According to r2SCAN ΔSCF, an O atom (of a hydroxyl; neighbours In at 2.23 Å (which has 5 O), In at 2.31 Å (6 O), In at 2.34 Å (3 O); H at 0.977 Å; 0.98 Å from the defect) at interstitial H (charge -1; as a hydroxyl; nearest metals In at 2.5 Å, In at 2.5 Å, In at 2.6 Å, Zn at 2.9 Å and Ga at 3.1 Å) in non-crystalline InGaZnO4 (remark: a learned potential made the glass; metals trap two of the electrons, and in HSE06 such forms are almost never as stable as charge +1; includes a lasting rearrangement of the glass; without the cell's charged background, about 0.2 eV higher per unit of positive charge) has an O 1s core-level shift (CLS) from the mean O binding energy in the pristine film of 1.90 eV.